{"compound": "AlCu", "space_group": "P-6m2", "system": "+2.4% biaxial strain in the (0001) plane, other dimensions held", "method": "SevenNet-l3i5 (machine-learned potential)", "energy difference ΔE with respect to the unstrained lattice [meV/atom]": 11.77, "half-trace of the in-plane stress tensor (compression negative) [GPa]": 5.388}
{"compound": "CsRbLi4Cl6", "space_group": "C2/m", "system": "+1% biaxial strain in the (001) plane, other dimensions held", "method": "SevenNet-l3i5 (machine-learned potential)", "energy difference ΔE with respect to the unstrained lattice [meV/atom]": 0.785, "half-trace of the in-plane stress tensor (compression negative) [GPa]": 0.499}
{"compound": "2H-WSe2", "system": "-1% biaxial strain in the (0001) plane", "method": "optB88-vdW", "energy difference ΔE with respect to the unstrained lattice [meV/atom]": 2.930, "half-trace of the in-plane stress tensor (compression negative) [GPa]": -2.227}
{"compound": "SnGe3Si2N8", "space_group": "Pm", "system": "+6.75% shear strain between [001] and [010]", "method": "PBEsol", "energy difference ΔE with respect to the unstrained lattice [meV/atom]": 11.53, "shearing stress (τ) [GPa]": 4.432}
{"compound": "Cd8SSe7", "space_group": "Pm", "system": "+3% shear strain between [100] and [010]", "method": "Stillinger-Weber (force field)", "energy difference ΔE with respect to the unstrained lattice [meV/atom]": 2.410, "shearing stress (τ) [GPa]": 0.943}
{"compound": "ordered Si0.5Ge2.5N4", "space_group": "Pm", "system": "+1.5% biaxial strain in the (010) plane, other dimensions held", "method": "PET-OMat-S (machine-learned potential)", "energy difference ΔE with respect to the unstrained lattice [meV/atom]": 7.449, "half-trace of the in-plane stress tensor (compression negative) [GPa]": 6.257}
{"compound": "Ta2O5", "space_group": "Pmm2", "system": "-3% biaxial strain in the (001) plane", "method": "r2SCAN", "remark": "doubtful", "energy difference ΔE with respect to the unstrained lattice [meV/atom]": 28.29}
{"compound": "PtAgCuAl", "space_group": "Pmmm", "system": "+1% biaxial strain in the (001) plane", "method": "EAM (force field)", "remark": "doubtful: it relaxed to a cell whose proportions differ from the given one's by over 8%", "energy difference ΔE with respect to the unstrained lattice [meV/atom]": 1.290, "half-trace of the in-plane stress tensor (compression negative) [GPa]": 1.372}
{"compound": "wurtzite AlN", "space_group": "P63mc", "system": "+1.5% biaxial strain in the (0001) plane, other dimensions held", "method": "PET-MAD-S 1.6 (machine-learned potential)", "energy difference ΔE with respect to the unstrained lattice [meV/atom]": 7.130, "half-trace of the in-plane stress tensor (compression negative) [GPa]": 7.010}
{"compound": "Li4SrSe2I2", "space_group": "P4/mmm", "system": "+4.5% shear strain between [001] and [100]", "method": "PET-OMat-S (machine-learned potential)", "energy difference ΔE with respect to the unstrained lattice [meV/atom]": 1.482, "shearing stress (τ) [GPa]": 0.381}
{"compound": "zinc-blende AlSb", "system": "+1.5% biaxial strain in the (111) plane", "method": "PBE", "energy difference ΔE with respect to the unstrained lattice [meV/atom]": 4.599, "half-trace of the in-plane stress tensor (compression negative) [GPa]": 1.577}
{"compound": "ZnSiN2", "space_group": "P3m1", "system": "+1.5% biaxial strain in the (0001) plane", "method": "vdW-DF-cx", "energy difference ΔE with respect to the unstrained lattice [meV/atom]": 5.295, "half-trace of the in-plane stress tensor (compression negative) [GPa]": 5.323}
{"compound": "WS2", "system": "2D slab, +0.8% uniaxial strain in its plane, at right angles to a shortest lattice vector", "method": "GFN1-xTB (tight binding)", "energy difference ΔE with respect to the unstrained lattice [meV/atom]": 0.653, "uniaxial membrane stress (negative in compression) [N/m]": 0.880}
{"compound": "BaSr2MgGe2O8", "space_group": "P-3m1", "system": "-1.5% biaxial strain in the (0001) plane", "method": "rigid-ion Morse (force field)", "energy difference ΔE with respect to the unstrained lattice [meV/atom]": 3.889, "half-trace of the in-plane stress tensor (compression negative) [GPa]": -2.974}
{"compound": "ordered Zr0.25Ti0.75O2", "space_group": "P-4m2", "system": "+3% uniaxial strain along [001]", "method": "PBE", "energy difference ΔE with respect to the unstrained lattice [meV/atom]": 3.819, "tension-positive uniaxial stress [GPa]": 3.314}
{"compound": "SnGeSi3", "space_group": "R3m", "system": "-1% biaxial strain in the (0001) plane", "method": "GFN1-xTB (tight binding)", "energy difference ΔE with respect to the unstrained lattice [meV/atom]": 2.064, "half-trace of the in-plane stress tensor (compression negative) [GPa]": -1.163}
{"compound": "ordered Sn0.1Ge0.8Si0.1", "space_group": "Cm", "system": "+3% biaxial strain in the (001) plane, other dimensions held", "method": "PBEsol", "energy difference ΔE with respect to the unstrained lattice [meV/atom]": 19.40, "half-trace of the in-plane stress tensor (compression negative) [GPa]": 4.109}
{"compound": "NbRu3Al2", "space_group": "Cmmm", "system": "+3.6% uniaxial strain along [001]", "method": "MACE-MPA-0 (machine-learned potential)", "energy difference ΔE with respect to the unstrained lattice [meV/atom]": 17.78, "tension-positive uniaxial stress [GPa]": 10.41}
{"compound": "HgCd7S6Te2", "space_group": "P3m1", "system": "-1% biaxial strain in the (0001) plane", "method": "PBEsol", "energy difference ΔE with respect to the unstrained lattice [meV/atom]": 1.771, "half-trace of the in-plane stress tensor (compression negative) [GPa]": -0.913}
{"compound": "15R-ZnS", "system": "-1% uniaxial strain along [1-100]", "method": "Stillinger-Weber (force field)", "energy difference ΔE with respect to the unstrained lattice [meV/atom]": 0.401, "tension-positive uniaxial stress [GPa]": -0.660}
{"compound": "YSc4Al2N7", "space_group": "I4mm", "system": "-1.6% biaxial strain in the (100) plane", "method": "SevenNet-l3i5 (machine-learned potential)", "energy difference ΔE with respect to the unstrained lattice [meV/atom]": 6.754, "half-trace of the in-plane stress tensor (compression negative) [GPa]": -6.191}
{"compound": "AlInPAs", "space_group": "R3m", "system": "+1.6% biaxial strain in the (11-20) plane, other dimensions held", "method": "r2SCAN", "remark": "doubtful: it includes the strain energy of another functional's geometry", "energy difference ΔE with respect to the unstrained lattice [meV/atom]": 15.21}
{"compound": "Sr2HfTiO6", "space_group": "Amm2", "system": "-2% uniaxial strain along [010]", "method": "SevenNet-0 (machine-learned potential)", "energy difference ΔE with respect to the unstrained lattice [meV/atom]": 3.613, "tension-positive uniaxial stress [GPa]": -4.342}
{"compound": "WTe2", "system": "2D slab, -3% uniaxial strain along a shortest lattice vector", "method": "PET-OMAD-S (machine-learned potential)", "energy difference ΔE with respect to the unstrained lattice [meV/atom]": 9.758, "uniaxial membrane stress (negative in compression) [N/m]": -3.031}